First-principles data

r2SCAN gives BaRh3BAs (Cmcm) a maximum ρλ over the transport axes of 69.4 ×10⁻¹⁶ Ω m².